Simulation summary

crystal	case	functional	remark	result
polar Pca2₁ phase of Hf0.5Zr0.5O2 with 12.5 cat.% Ga and compensating vacancies on 3.12% of O sites	(001) film, -2% epitaxial strain, one Hf14Zr14Ga4O62 SQS supercell	r2SCAN+rVV10	-	effective coordination number of O 3.3; mean bond length of O 2.091 Å
dissociation of adsorbed CH3CH2CH into CH3CH2C* and H* on Si-terminated t-MoSi2(112) (tetragonal)	-	RPBE//rev-vdW-DF2	not checked against measurements	reaction energy (each species adsorbed separately) -0.27 eV
the aqueous equilibrium [Fe(H2O)6]²⁺ + NO3⁻ ⇌ [Fe(NO3)(H2O)5]⁺ + H2O	ligand, in any protonation state: nitrate	ωB97M-V/C-PCM//B3LYP-D4 with no outer waters	the same calculation in ωB97M-V/SMD missed its lab check	log10 of the binding constant at 25 °C 3.6
free-standing (001) slab of monoclinic (P21/c) Hf0.5Zr0.5O2 with 6 cation layers	alternating Hf/Zr layers, coverage of 1 HCl per 27 Å² surface cell on each side	r2SCAN+rVV10	not checked against measurements; sensitive to the arrangement of H	mean bond length in cation layer 1 (counted from the face with the higher vacuum level) 2.113 Å; mean bond length in cation layer 2 (counted from the face with the higher vacuum level) 2.134 Å; mean bond length in cation layer 3 (counted from the face with the higher vacuum level) 2.134 Å; mean bond length in cation layer 4 (counted from the face with the higher vacuum level) 2.134 Å; mean bond length in cation layer 5 (counted from the face with the higher vacuum level) 2.133 Å; mean bond length in cation layer 6 (counted from the face with the higher vacuum level) 2.112 Å
a-InGaO (In:Ga = 1:1)	Ga atom (bonded to 4 O; 3.70 Å from the defect) at interstitial H (charge -1; as H on metal; nearest metals Ga at 1.7 Å, In at 2.0 Å, Ga at 2.7 Å, In at 3.3 Å and In at 3.3 Å)	DFT-r2SCAN	not checked against measurements; a learned potential made the glass; usually not the lowest form at this charge; without the cell's charged background, about 0.2 eV higher per unit of positive charge; with the core hole its sign may differ	initial-state Ga 1s binding-energy shift (relative to its element's mean in the defect-free film) 0.11 eV; initial-state Ga 1s binding-energy shift (relative to the same atom without the defect) -0.01 eV
TiN(111), with a full layer of O in the places of the next N, and H on one O in three	reaction O-H* + TiCl4 → O-TiCl3* + HCl, 0.93 nm² cell, gas at 10 Pa	transition-state theory on optB88-vdW//r2SCAN+rVV10	not checked against measurements; a structure isn't fully relaxed	Arrhenius activation energy of desorption of the gaseous product (250 °C) 0.16 eV; log10 of the rate constant of desorption of the gaseous product in s⁻¹ (250 °C) 12.2
Al(CH2CHCH2)(C2H5)2* fragmentation step giving Al(CH2CHCH2)(C2H5)* + C2H5* on a NiAl(110) slab with an Al/Ni mixed termination	-	harmonic transition-state theory on RPBE//rev-vdW-DF2	-	log10 of the backward rate constant in s⁻¹ (300 °C, per site at unit coverages) 5.6; log10 of the reaction probability per collision from the gas (300 °C) -11.5
amorphous SiOCN network in which 11% of the atoms are hydrogen (simulation cell Si40O40N18C10H14)	reaction Si-N + HCl → Si-Cl + H-N of one molecule with one Si-N bond, single representative site, d(Si–N) = 1.81 Å, attacked Si coordination: 2 O + 2 N, leaving N coordination: 3 Si, ∠Si–N–Si = 106° and 127° to the breaking bond	PBE0-D3(BJ) on r2SCAN+rVV10 geometries	the glass is a bond-switching model	computed gap of the cell at Γ (before the molecule comes) 6.67 eV; computed gap of the cell at Γ (with the molecule beside it, before it reacts) 6.64 eV; computed gap of the cell at Γ (at the transition state) 6.20 eV; computed gap of the cell at Γ (in the product) 6.66 eV